DFT results

crystal	symmetry	functional	result
C15H15ClO6	P2_1, monoclinic	r2SCAN+rVV10	number of 2p electrons per carbon atom in filled states 2.6; C 2p-band center vs. VBM (occupied states) -4.84 eV; number of 1s electrons per hydrogen atom in filled states 0.7; H 1s-band center vs. VBM (occupied states) -4.96 eV; number of 2p electrons per oxygen atom in filled states 4.4; O 2p-band center vs. VBM (occupied states) -3.81 eV
RaPb2(CO3)2F2	R-3m, rhombohedral	r2SCAN+rVV10	number of 2p electrons per oxygen atom in filled states 4.8; O 2p-band center vs. VBM (occupied states) -3.12 eV; number of 2p electrons per fluorine atom in filled states 5.7; F 2p-band center vs. VBM (occupied states) -2.59 eV